Relaxed structures from a DFT study of RhCp(CO)2 adsorbed on Rh(211) precovered with 7.3 CO per nm²

They can include metastable forms and reference structures, such as a clean host or a free molecule. Learned potentials proposed many of the starting structures, and made any amorphous part.

A slab (C20H5O15Rh121), relaxed in rev-vdW-DF2 with the first 60 atoms held:
161
Lattice="13.4753 0 0 -2.6951 13.2031 0 0 0 25" pbc="T T F"
Rh 6.738 0 6
Rh -0.27 1.32 6
Rh 6.199 2.641 6
Rh -0.808 3.961 6
Rh 5.66 5.281 6
Rh -1.347 6.601 6
Rh 5.121 7.922 6
Rh -1.887 9.242 6
Rh 4.582 10.562 6
Rh -2.426 11.883 6
Rh 2.156 0.44 6.778
Rh 8.624 1.76 6.778
Rh 1.617 3.081 6.778
Rh 8.085 4.401 6.778
Rh 1.078 5.721 6.778
Rh 7.546 7.042 6.778
Rh 0.539 8.362 6.778
Rh 7.007 9.682 6.778
Rh 0 11.002 6.778
Rh 6.468 12.323 6.778
Rh 11.05 0.88 7.556
Rh 4.043 2.2 7.556
Rh 10.511 3.521 7.556
Rh 3.504 4.841 7.556
Rh 9.972 6.161 7.556
Rh 2.965 7.482 7.556
Rh 9.433 8.802 7.556
Rh 2.426 10.122 7.556
Rh 8.894 11.443 7.556
Rh 1.887 12.763 7.556
Rh 0 0 8.334
Rh 6.468 1.32 8.334
Rh -0.539 2.641 8.334
Rh 5.929 3.961 8.334
Rh -1.078 5.281 8.334
Rh 5.39 6.601 8.334
Rh -1.617 7.922 8.334
Rh 4.851 9.242 8.334
Rh -2.156 10.562 8.334
Rh 4.312 11.883 8.334
Rh 8.894 0.44 9.112
Rh 1.887 1.76 9.112
Rh 8.355 3.081 9.112
Rh 1.347 4.401 9.112
Rh 7.816 5.721 9.112
Rh 0.808 7.042 9.112
Rh 7.277 8.362 9.112
Rh 0.27 9.682 9.112
Rh 6.738 11.002 9.112
Rh -0.269 12.323 9.112
Rh 4.312 0.88 9.89
Rh 10.78 2.2 9.89
Rh 3.773 3.521 9.89
Rh 10.241 4.841 9.89
Rh 3.234 6.161 9.89
Rh 9.702 7.482 9.89
Rh 2.695 8.802 9.89
Rh 9.163 10.122 9.89
Rh 2.156 11.443 9.89
Rh 8.624 12.763 9.89
Rh 6.724 0.006 10.646
Rh 13.203 1.316 10.65
Rh 12.664 3.954 10.627
Rh 5.655 5.283 10.648
Rh 12.119 6.593 10.641
Rh 11.577 9.246 10.642
Rh 4.572 10.565 10.633
Rh 11.035 11.889 10.641
Rh 6.19 2.643 10.653
Rh 5.103 7.918 10.659
Rh 2.145 0.436 11.423
Rh 8.601 1.76 11.429
Rh 1.595 3.075 11.422
Rh 8.059 4.397 11.431
Rh 1.065 5.712 11.428
Rh 7.525 7.04 11.423
Rh 0.52 8.355 11.441
Rh 6.982 9.674 11.397
Rh -0.016 10.993 11.414
Rh 6.439 12.33 11.417
Rh 11.046 0.883 12.196
Rh 4.044 2.196 12.205
Rh 10.507 3.504 12.181
Rh 3.505 4.838 12.199
Rh 9.959 6.163 12.199
Rh 2.957 7.467 12.208
Rh 9.441 8.794 12.21
Rh 2.41 10.122 12.199
Rh 8.891 11.432 12.193
Rh 1.883 12.773 12.205
Rh 11.311 10.565 12.949
Rh 12.926 2.636 12.97
Rh 5.883 3.958 12.957
Rh 12.388 5.24 12.954
Rh -1.591 7.872 13.045
Rh 4.837 9.273 12.959
Rh 4.277 11.878 12.952
Rh 6.442 1.332 13.094
Rh 5.366 6.621 13.101
Rh 10.747 13.178 13.09
Rh 0.817 7.01 13.721
Rh 7.268 8.424 13.728
Rh 1.853 1.748 13.765
Rh 1.272 4.365 13.848
Rh 6.678 11.02 13.754
Rh -0.28 12.292 13.759
Rh 8.838 0.438 13.854
Rh 8.312 3.101 13.857
Rh 7.79 5.727 13.854
Rh 0.282 9.704 13.899
Rh 10.254 4.802 14.472
Rh 2.742 8.801 14.532
Rh 8.573 12.793 14.489
Rh 4.295 0.847 14.588
Rh 10.89 2.233 14.618
Rh 3.783 3.52 14.556
Rh 3.22 6.123 14.58
Rh 9.739 7.481 14.612
Rh 9.099 10.166 14.553
Rh 2.255 11.44 14.559
C 1.028 0.179 14.855
C 7.448 1.542 14.946
C 6.418 6.921 14.877
C 11.762 7.361 15.034
Rh 11.521 9.385 15.286
C 6.369 12.236 15.341
C 7.979 4.452 15.402
C 0.829 4.153 15.634
O -1.018 6.659 15.733
C 3.344 10.232 15.818
C -0.124 9.847 15.931
O 0.824 0.08 16.024
C 11.407 0.938 16.017
C 3.666 2.13 16.025
C 10.941 3.664 16.006
C 4.029 4.898 16.012
O 6.128 7.061 16.023
C 2.706 7.439 16.031
O 7.072 1.473 16.067
C 2.065 12.758 16.089
H 7.316 9.31 16.518
C 8.405 9.348 16.475
O 6.168 12.127 16.495
O 7.758 4.402 16.554
C 9.252 8.16 16.671
C 9.189 10.519 16.733
O 0.609 4.022 16.755
O 3.973 10.312 16.796
O 0.439 10.043 16.94
H 8.828 7.211 17.018
H 8.782 11.494 16.997
O 3.305 2.091 17.136
O 11.118 3.893 17.138
O 4.398 4.968 17.114
O 11.601 0.794 17.162
O 2.428 7.416 17.167
C 10.538 8.665 17.174
C 10.527 10.09 17.152
O 2.131 12.74 17.252
H 11.27 8.041 17.688
H 11.227 10.738 17.68

A slab (C20H5O15Rh121), relaxed in rev-vdW-DF2 with the first 60 atoms held:
161
Lattice="13.4753 0 0 -2.6951 13.2031 0 0 0 25" pbc="T T F"
Rh 6.738 0 6
Rh -0.27 1.32 6
Rh 6.199 2.641 6
Rh -0.808 3.961 6
Rh 5.66 5.281 6
Rh -1.347 6.601 6
Rh 5.121 7.922 6
Rh -1.887 9.242 6
Rh 4.582 10.562 6
Rh -2.426 11.883 6
Rh 2.156 0.44 6.778
Rh 8.624 1.76 6.778
Rh 1.617 3.081 6.778
Rh 8.085 4.401 6.778
Rh 1.078 5.721 6.778
Rh 7.546 7.042 6.778
Rh 0.539 8.362 6.778
Rh 7.007 9.682 6.778
Rh 0 11.002 6.778
Rh 6.468 12.323 6.778
Rh 11.05 0.88 7.556
Rh 4.043 2.2 7.556
Rh 10.511 3.521 7.556
Rh 3.504 4.841 7.556
Rh 9.972 6.161 7.556
Rh 2.965 7.482 7.556
Rh 9.433 8.802 7.556
Rh 2.426 10.122 7.556
Rh 8.894 11.443 7.556
Rh 1.887 12.763 7.556
Rh 0 0 8.334
Rh 6.468 1.32 8.334
Rh -0.539 2.641 8.334
Rh 5.929 3.961 8.334
Rh -1.078 5.281 8.334
Rh 5.39 6.601 8.334
Rh -1.617 7.922 8.334
Rh 4.851 9.242 8.334
Rh -2.156 10.562 8.334
Rh 4.312 11.883 8.334
Rh 8.894 0.44 9.112
Rh 1.887 1.76 9.112
Rh 8.355 3.081 9.112
Rh 1.347 4.401 9.112
Rh 7.816 5.721 9.112
Rh 0.808 7.042 9.112
Rh 7.277 8.362 9.112
Rh 0.27 9.682 9.112
Rh 6.738 11.002 9.112
Rh -0.269 12.323 9.112
Rh 4.312 0.88 9.89
Rh 10.78 2.2 9.89
Rh 3.773 3.521 9.89
Rh 10.241 4.841 9.89
Rh 3.234 6.161 9.89
Rh 9.702 7.482 9.89
Rh 2.695 8.802 9.89
Rh 9.163 10.122 9.89
Rh 2.156 11.443 9.89
Rh 8.624 12.763 9.89
Rh 6.726 0.006 10.645
Rh 12.662 3.954 10.632
Rh 5.652 5.282 10.649
Rh 12.115 6.596 10.634
Rh 11.574 9.249 10.639
Rh 4.572 10.566 10.632
Rh 11.034 11.888 10.643
Rh 13.204 1.316 10.657
Rh 6.195 2.641 10.651
Rh 5.102 7.919 10.657
Rh 2.142 0.433 11.417
Rh 8.604 1.76 11.431
Rh 1.596 3.069 11.419
Rh 8.057 4.397 11.431
Rh 1.056 5.721 11.394
Rh 7.525 7.039 11.423
Rh 0.516 8.361 11.435
Rh 6.983 9.673 11.399
Rh -0.017 10.994 11.414
Rh 6.44 12.33 11.418
Rh 11.054 0.889 12.204
Rh 4.037 2.194 12.21
Rh 10.512 3.502 12.186
Rh 3.515 4.838 12.191
Rh 9.957 6.16 12.197
Rh 2.955 7.469 12.205
Rh 9.439 8.792 12.21
Rh 2.406 10.121 12.199
Rh 8.89 11.431 12.194
Rh 1.884 12.777 12.2
Rh 12.388 5.256 12.945
Rh 4.274 11.876 12.949
Rh 5.882 3.955 12.956
Rh -1.593 7.875 13.04
Rh 4.834 9.271 12.957
Rh 11.311 10.558 12.953
Rh 6.436 1.328 13.088
Rh 12.904 2.647 13.096
Rh 5.364 6.621 13.091
Rh 10.747 13.159 13.089
Rh 1.332 4.424 13.733
Rh 0.816 6.996 13.722
Rh 7.265 8.42 13.73
Rh 1.843 1.735 13.84
Rh 6.675 11.015 13.752
Rh -0.272 12.294 13.751
Rh 8.823 0.43 13.858
Rh 8.294 3.099 13.863
Rh 7.783 5.726 13.856
Rh 0.276 9.702 13.898
Rh 10.244 4.798 14.468
Rh 2.735 8.801 14.527
Rh 8.562 12.79 14.49
Rh 4.301 0.847 14.589
Rh 10.804 2.216 14.634
Rh 3.793 3.532 14.563
Rh 3.205 6.123 14.586
Rh 9.736 7.471 14.608
Rh 9.098 10.161 14.554
Rh 2.251 11.437 14.56
C 1.022 0.07 14.88
C 7.433 1.532 14.945
C 0.512 2.958 14.893
C 6.402 6.918 14.872
C 11.762 7.342 15.024
Rh 11.518 9.365 15.287
C 6.341 12.214 15.34
C 7.908 4.44 15.397
O -1.008 6.632 15.705
C 3.329 10.221 15.824
C -0.133 9.846 15.933
C 11.336 0.913 16.033
C 3.657 2.127 16.022
O 0.243 2.986 16.047
C 10.849 3.663 16.029
C 3.951 4.892 16.043
O 6.096 7.047 16.015
C 2.639 7.436 16.022
O -1.911 13.117 16.035
O 7.053 1.46 16.065
C 2.06 12.752 16.092
O 7.676 4.39 16.545
H 7.304 9.308 16.513
C 8.393 9.338 16.471
O 6.136 12.107 16.494
C 9.232 8.142 16.663
C 9.187 10.501 16.735
O 3.947 10.297 16.81
O 0.427 10.055 16.94
H 8.798 7.196 17.009
H 8.789 11.479 17.001
O 3.293 2.082 17.13
O 2.325 7.415 17.147
O 11.518 0.773 17.18
O 10.998 3.878 17.166
O 4.282 4.965 17.157
C 10.521 8.634 17.168
C 10.521 10.06 17.155
O 2.119 12.733 17.255
H 11.246 8.003 17.681
H 11.223 10.7 17.688

A slab (C20H5O15Rh121), relaxed in rev-vdW-DF2 with the first 60 atoms held:
161
Lattice="13.4753 0 0 -2.6951 13.2031 0 0 0 25" pbc="T T F"
Rh 6.738 0 6
Rh -0.27 1.32 6
Rh 6.199 2.641 6
Rh -0.808 3.961 6
Rh 5.66 5.281 6
Rh -1.347 6.601 6
Rh 5.121 7.922 6
Rh -1.887 9.242 6
Rh 4.582 10.562 6
Rh -2.426 11.883 6
Rh 2.156 0.44 6.778
Rh 8.624 1.76 6.778
Rh 1.617 3.081 6.778
Rh 8.085 4.401 6.778
Rh 1.078 5.721 6.778
Rh 7.546 7.042 6.778
Rh 0.539 8.362 6.778
Rh 7.007 9.682 6.778
Rh 0 11.002 6.778
Rh 6.468 12.323 6.778
Rh 11.05 0.88 7.556
Rh 4.043 2.2 7.556
Rh 10.511 3.521 7.556
Rh 3.504 4.841 7.556
Rh 9.972 6.161 7.556
Rh 2.965 7.482 7.556
Rh 9.433 8.802 7.556
Rh 2.426 10.122 7.556
Rh 8.894 11.443 7.556
Rh 1.887 12.763 7.556
Rh 0 0 8.334
Rh 6.468 1.32 8.334
Rh -0.539 2.641 8.334
Rh 5.929 3.961 8.334
Rh -1.078 5.281 8.334
Rh 5.39 6.601 8.334
Rh -1.617 7.922 8.334
Rh 4.851 9.242 8.334
Rh -2.156 10.562 8.334
Rh 4.312 11.883 8.334
Rh 8.894 0.44 9.112
Rh 1.887 1.76 9.112
Rh 8.355 3.081 9.112
Rh 1.347 4.401 9.112
Rh 7.816 5.721 9.112
Rh 0.808 7.042 9.112
Rh 7.277 8.362 9.112
Rh 0.27 9.682 9.112
Rh 6.738 11.002 9.112
Rh -0.269 12.323 9.112
Rh 4.312 0.88 9.89
Rh 10.78 2.2 9.89
Rh 3.773 3.521 9.89
Rh 10.241 4.841 9.89
Rh 3.234 6.161 9.89
Rh 9.702 7.482 9.89
Rh 2.695 8.802 9.89
Rh 9.163 10.122 9.89
Rh 2.156 11.443 9.89
Rh 8.624 12.763 9.89
Rh 6.726 0.006 10.643
Rh 6.195 2.641 10.649
Rh 12.66 3.954 10.63
Rh 12.119 6.595 10.639
Rh 11.577 9.251 10.639
Rh 4.575 10.566 10.635
Rh 11.037 11.893 10.645
Rh 13.201 1.315 10.652
Rh 5.65 5.277 10.657
Rh 5.106 7.918 10.659
Rh 2.145 0.434 11.425
Rh 8.603 1.756 11.441
Rh 1.594 3.072 11.422
Rh 8.059 4.393 11.442
Rh 1.066 5.723 11.405
Rh 7.529 7.038 11.425
Rh 0.518 8.361 11.438
Rh 6.986 9.67 11.403
Rh -0.017 11.002 11.419
Rh 6.444 12.328 11.419
Rh 11.047 0.874 12.197
Rh 4.024 2.201 12.205
Rh 10.503 3.502 12.18
Rh 3.506 4.841 12.206
Rh 9.962 6.156 12.201
Rh 2.951 7.469 12.207
Rh 9.444 8.794 12.212
Rh 2.407 10.122 12.196
Rh 8.895 11.434 12.193
Rh 1.884 12.774 12.199
Rh 6.445 1.323 12.984
Rh 12.911 2.639 12.974
Rh 5.89 3.94 12.97
Rh 12.397 5.237 12.956
Rh -1.59 7.878 13.031
Rh 4.836 9.267 12.956
Rh 11.311 10.57 12.951
Rh 4.276 11.886 12.955
Rh 5.365 6.613 13.092
Rh 10.759 13.182 13.106
Rh 0.812 6.984 13.728
Rh 7.265 8.406 13.738
Rh 6.683 11.021 13.735
Rh 1.297 4.374 13.781
Rh 7.796 5.711 13.838
Rh -0.262 12.322 13.757
Rh 8.799 0.428 13.906
Rh 1.84 1.762 13.868
Rh 8.273 3.059 13.918
Rh 0.277 9.718 13.896
Rh 10.247 4.788 14.469
Rh 2.736 8.816 14.525
Rh 8.584 12.784 14.494
Rh 4.39 0.898 14.578
Rh 10.9 2.226 14.606
Rh 3.846 3.538 14.588
Rh 3.19 6.138 14.588
Rh 9.758 7.468 14.615
Rh 9.095 10.155 14.553
Rh 2.249 11.448 14.553
C 1.054 0.134 14.912
C 6.4 6.885 14.869
C 11.8 7.364 15.008
C 8.057 1.633 15.34
C 1.236 3.051 15.305
Rh 11.517 9.379 15.279
C 6.345 12.161 15.345
C 8.1 4.514 15.429
O -0.92 6.688 15.675
C 3.299 10.234 15.841
C 11.185 3.72 15.917
C -0.134 9.851 15.931
C 11.426 0.93 16.011
C 4.708 2.328 15.976
O 6.088 6.984 16.014
C 2.58 7.453 16.01
C 3.783 4.928 16.09
C 1.956 12.757 16.07
O -1.88 13.122 16.056
O 0.927 3.061 16.436
O 7.757 1.548 16.468
H 7.313 9.273 16.515
C 8.402 9.317 16.471
O 6.178 12.017 16.501
O 7.915 4.518 16.591
C 9.256 8.132 16.666
C 9.18 10.491 16.732
O 3.892 10.315 16.841
O 0.419 10.04 16.945
O 11.562 3.972 16.992
H 8.837 7.179 17.012
H 8.767 11.463 16.999
O 5.146 2.415 17.052
O 2.223 7.438 17.123
O 11.615 0.805 17.159
O 3.939 4.976 17.242
C 10.539 8.642 17.168
C 10.52 10.068 17.151
O 1.877 12.714 17.234
H 11.277 8.022 17.678
H 11.218 10.719 17.677

A slab (C20H5O15Rh121), relaxed in rev-vdW-DF2 with the first 60 atoms held:
161
Lattice="13.4753 0 0 -2.6951 13.2031 0 0 0 25" pbc="T T F"
Rh 6.738 0 6
Rh -0.27 1.32 6
Rh 6.199 2.641 6
Rh -0.808 3.961 6
Rh 5.66 5.281 6
Rh -1.347 6.601 6
Rh 5.121 7.922 6
Rh -1.887 9.242 6
Rh 4.582 10.562 6
Rh -2.426 11.883 6
Rh 2.156 0.44 6.778
Rh 8.624 1.76 6.778
Rh 1.617 3.081 6.778
Rh 8.085 4.401 6.778
Rh 1.078 5.721 6.778
Rh 7.546 7.042 6.778
Rh 0.539 8.362 6.778
Rh 7.007 9.682 6.778
Rh 0 11.002 6.778
Rh 6.468 12.323 6.778
Rh 11.05 0.88 7.556
Rh 4.043 2.2 7.556
Rh 10.511 3.521 7.556
Rh 3.504 4.841 7.556
Rh 9.972 6.161 7.556
Rh 2.965 7.482 7.556
Rh 9.433 8.802 7.556
Rh 2.426 10.122 7.556
Rh 8.894 11.443 7.556
Rh 1.887 12.763 7.556
Rh 0 0 8.334
Rh 6.468 1.32 8.334
Rh -0.539 2.641 8.334
Rh 5.929 3.961 8.334
Rh -1.078 5.281 8.334
Rh 5.39 6.601 8.334
Rh -1.617 7.922 8.334
Rh 4.851 9.242 8.334
Rh -2.156 10.562 8.334
Rh 4.312 11.883 8.334
Rh 8.894 0.44 9.112
Rh 1.887 1.76 9.112
Rh 8.355 3.081 9.112
Rh 1.347 4.401 9.112
Rh 7.816 5.721 9.112
Rh 0.808 7.042 9.112
Rh 7.277 8.362 9.112
Rh 0.27 9.682 9.112
Rh 6.738 11.002 9.112
Rh -0.269 12.323 9.112
Rh 4.312 0.88 9.89
Rh 10.78 2.2 9.89
Rh 3.773 3.521 9.89
Rh 10.241 4.841 9.89
Rh 3.234 6.161 9.89
Rh 9.702 7.482 9.89
Rh 2.695 8.802 9.89
Rh 9.163 10.122 9.89
Rh 2.156 11.443 9.89
Rh 8.624 12.763 9.89
Rh 13.208 1.301 10.614
Rh 12.659 3.963 10.638
Rh 5.66 5.279 10.629
Rh 5.117 7.923 10.646
Rh 4.574 10.559 10.645
Rh 11.047 11.882 10.645
Rh 6.184 2.637 10.652
Rh 12.112 6.598 10.666
Rh 11.586 9.239 10.659
Rh 4.028 13.201 10.65
Rh 2.132 0.448 11.427
Rh 8.596 1.753 11.421
Rh 1.603 3.08 11.425
Rh 8.068 4.386 11.408
Rh 1.065 5.717 11.419
Rh 7.537 7.034 11.408
Rh 0.53 8.362 11.41
Rh 6.988 9.677 11.424
Rh -0.028 11.005 11.431
Rh 6.433 12.314 11.423
Rh 11.019 0.872 12.173
Rh 4.016 2.197 12.211
Rh 10.498 3.519 12.198
Rh 3.498 4.849 12.182
Rh 9.991 6.132 12.242
Rh 2.98 7.501 12.199
Rh 9.447 8.815 12.194
Rh 2.414 10.124 12.203
Rh 8.89 11.429 12.191
Rh 1.884 12.779 12.202
Rh 12.887 2.606 12.881
Rh 13.439 0.013 12.973
Rh 5.926 3.982 12.967
Rh -1.071 5.248 12.995
Rh 5.402 6.585 12.964
Rh 4.256 11.872 12.95
Rh 6.414 1.325 13.091
Rh 11.826 7.888 13.081
Rh 4.823 9.229 13.105
Rh 11.274 10.576 13.096
Rh 8.345 3.087 13.748
Rh 0.805 7.044 13.739
Rh 7.26 8.356 13.725
Rh 1.371 4.481 13.842
Rh 7.783 5.697 13.776
Rh 0.225 9.671 13.831
Rh -0.318 12.377 13.761
Rh 8.84 0.401 13.856
Rh 1.73 1.777 13.881
Rh 6.671 11.003 13.875
Rh 10.801 2.158 14.477
Rh 3.822 3.557 14.536
Rh 3.336 6.199 14.536
Rh 9.612 7.5 14.545
Rh 2.152 11.459 14.546
Rh 8.628 12.739 14.457
Rh 4.215 0.906 14.593
Rh 10.284 4.769 14.595
Rh 2.696 8.832 14.594
Rh 9.179 10.132 14.638
C 7.429 1.59 14.872
C -0.608 7.974 14.875
C 5.909 9.37 14.911
C -1.13 10.866 14.883
Rh -0.483 3.33 15.335
C 6.177 12.281 15.38
C 8.277 6.392 15.596
C 0.824 1.754 15.668
C 4.513 5.046 15.733
C 0.906 4.667 15.831
O 7.11 1.663 16.016
O -0.87 7.827 16.024
C 2.89 10.298 16.014
O -1.397 10.879 16.039
C 9.208 11.609 16.014
C 1.49 12.694 16.033
C 4.082 2.277 16.084
C 3.145 7.515 16.074
C 9.683 8.838 16.087
O 5.699 9.142 16.055
C 10.277 2.378 16.541
C 9.689 3.725 16.481
O 5.932 12.239 16.526
O 0.951 1.094 16.633
H 8.618 3.893 16.59
O 5.214 5.162 16.658
O 7.918 6.274 16.708
H 9.674 1.507 16.809
C 10.71 4.678 16.794
O 1.267 5.26 16.776
C 11.648 2.538 17.02
H 10.535 5.696 17.143
O 3.25 10.408 17.116
O 1.171 12.576 17.148
O 4.076 2.337 17.249
C 11.929 3.936 17.15
O 3.202 7.483 17.236
O 9.874 8.761 17.235
O 9.346 11.833 17.153
H 12.215 1.732 17.483
H -0.793 4.358 17.815

A slab (C20H5O15Rh121), relaxed in rev-vdW-DF2 with the first 60 atoms held:
161
Lattice="13.4753 0 0 -2.6951 13.2031 0 0 0 25" pbc="T T F"
Rh 6.738 0 6
Rh -0.27 1.32 6
Rh 6.199 2.641 6
Rh -0.808 3.961 6
Rh 5.66 5.281 6
Rh -1.347 6.601 6
Rh 5.121 7.922 6
Rh -1.887 9.242 6
Rh 4.582 10.562 6
Rh -2.426 11.883 6
Rh 2.156 0.44 6.778
Rh 8.624 1.76 6.778
Rh 1.617 3.081 6.778
Rh 8.085 4.401 6.778
Rh 1.078 5.721 6.778
Rh 7.546 7.042 6.778
Rh 0.539 8.362 6.778
Rh 7.007 9.682 6.778
Rh 0 11.002 6.778
Rh 6.468 12.323 6.778
Rh 11.05 0.88 7.556
Rh 4.043 2.2 7.556
Rh 10.511 3.521 7.556
Rh 3.504 4.841 7.556
Rh 9.972 6.161 7.556
Rh 2.965 7.482 7.556
Rh 9.433 8.802 7.556
Rh 2.426 10.122 7.556
Rh 8.894 11.443 7.556
Rh 1.887 12.763 7.556
Rh 0 0 8.334
Rh 6.468 1.32 8.334
Rh -0.539 2.641 8.334
Rh 5.929 3.961 8.334
Rh -1.078 5.281 8.334
Rh 5.39 6.601 8.334
Rh -1.617 7.922 8.334
Rh 4.851 9.242 8.334
Rh -2.156 10.562 8.334
Rh 4.312 11.883 8.334
Rh 8.894 0.44 9.112
Rh 1.887 1.76 9.112
Rh 8.355 3.081 9.112
Rh 1.347 4.401 9.112
Rh 7.816 5.721 9.112
Rh 0.808 7.042 9.112
Rh 7.277 8.362 9.112
Rh 0.27 9.682 9.112
Rh 6.738 11.002 9.112
Rh -0.269 12.323 9.112
Rh 4.312 0.88 9.89
Rh 10.78 2.2 9.89
Rh 3.773 3.521 9.89
Rh 10.241 4.841 9.89
Rh 3.234 6.161 9.89
Rh 9.702 7.482 9.89
Rh 2.695 8.802 9.89
Rh 9.163 10.122 9.89
Rh 2.156 11.443 9.89
Rh 8.624 12.763 9.89
Rh 6.732 -0.001 10.64
Rh -0.269 1.324 10.642
Rh 11.587 9.238 10.649
Rh 4.575 10.56 10.641
Rh 11.031 11.877 10.638
Rh 6.189 2.636 10.655
Rh 12.658 3.963 10.655
Rh 5.648 5.283 10.655
Rh 12.119 6.596 10.655
Rh 5.109 7.923 10.653
Rh 2.155 0.426 11.405
Rh 8.614 1.757 11.408
Rh 1.6 3.077 11.417
Rh 8.035 4.393 11.422
Rh 1.05 5.717 11.421
Rh 7.527 7.04 11.424
Rh 0.521 8.361 11.412
Rh 6.975 9.662 11.439
Rh -0.005 11.013 11.405
Rh 6.459 12.31 11.403
Rh 11.064 0.885 12.185
Rh 4.051 2.194 12.192
Rh 10.504 3.521 12.196
Rh 3.49 4.859 12.196
Rh 9.969 6.158 12.194
Rh 2.959 7.47 12.198
Rh 9.441 8.797 12.197
Rh 2.43 10.134 12.181
Rh 8.89 11.428 12.196
Rh 1.899 12.77 12.187
Rh 11.308 10.58 12.945
Rh 10.777 13.178 12.932
Rh 4.297 11.879 12.961
Rh 6.454 1.292 13.096
Rh 12.899 2.602 13.066
Rh 5.936 3.95 13.119
Rh 12.312 5.264 13.061
Rh 5.359 6.615 13.059
Rh 11.813 7.943 13.072
Rh 4.849 9.298 13.131
Rh 1.862 1.736 13.726
Rh 0.251 9.694 13.722
Rh 8.894 0.407 13.798
Rh 8.335 3.068 13.755
Rh 1.262 4.381 13.839
Rh 7.792 5.706 13.763
Rh 0.727 7.025 13.828
Rh 6.734 11.033 13.751
Rh 7.275 8.38 13.867
Rh -0.316 12.303 13.88
Rh 4.22 0.863 14.469
Rh 10.744 2.242 14.492
Rh 3.725 3.524 14.491
Rh 9.692 7.408 14.498
Rh 2.653 8.787 14.496
Rh 2.102 11.442 14.456
Rh 10.161 4.818 14.636
Rh 3.154 6.155 14.637
Rh 9.192 10.07 14.598
Rh 8.615 12.815 14.555
C 7.521 1.404 14.897
C 0.468 2.69 14.862
C -0.135 5.476 14.909
C 6.323 6.828 14.861
C -0.65 8.277 14.866
C 5.595 3.779 15.123
C 4.375 9.601 15.087
Rh 11.002 11.925 15.333
C 6.816 12.523 15.474
C 7.85 9.097 15.71
O 0.21 2.544 16.013
C 3.023 4.717 16.002
O -0.481 5.408 16.039
O 5.973 6.677 15.985
C 2.649 7.458 16.048
O -0.929 8.301 16.021
O 7.267 1.41 16.054
C 10.547 3.449 16.079
C 9.984 6.23 16.088
O 4.848 9.939 16.108
C -0.134 12.328 16.071
O 6.147 3.87 16.152
C 3.125 0.481 16.319
C 10.283 10.304 16.27
C 0.998 11.379 16.311
C 9.612 13.055 16.281
C 4.52 0.355 16.599
H 2.501 1.321 16.627
C 2.181 12.145 16.578
O 6.416 12.328 16.563
H 0.828 10.356 16.651
H -1.058 12.092 16.69
O 7.519 8.984 16.824
H 5.148 1.125 17.044
H 3.109 11.757 17.001
O 2.756 4.461 17.112
O 10.577 3.314 17.237
O 9.971 6.355 17.247
O 2.39 7.602 17.18
O 10.451 9.842 17.331
O 12.2 0.303 17.354
